Simulation summary

Compound, Space group, Functional, Incompressibility [GPa]
TiOF (titanium(III) oxyfluoride), "P4/mmm, no. 123", DFT (LDA), 224
L10 FePd, P4/mmm, DFT-r2SCAN, 179
RuYB2, "Pnma, no. 62", DFT-r2SCAN, 191
AlZr3O, "Cmcm, no. 63", DFT-r2SCAN, 147
CdK2SiO4, "Pca2_1, no. 29", DFT-r2SCAN, 58
Ca3Te2S, "C2/c, no. 15", r2SCAN+rVV10, 46
α-TiY2O5, -, r2SCAN+rVV10, 151
Sc5SiTe5, "C2/m, no. 12", r2SCAN+rVV10, 60
BaPtGe3, I4mm, DFT-r2SCAN, 84
Ni4P3S5, R3, DFT-r2SCAN, 108
Nb2Ti3Co3Li4O16, "Cm, no. 8", r2SCAN+U, 130
SrAs2S4, "P1, no. 1", r2SCAN+rVV10, 25
AgCuHgGeS4, I-4, r2SCAN+rVV10, 73
V3Mn2O8, "P6_3mc, no. 186", r2SCAN+rVV10, 153
AuSi, "Cmcm, no. 63", DFT-r2SCAN, 65
Bi2FeZr6, "P-62m, no. 189", DFT-PBEsol, 114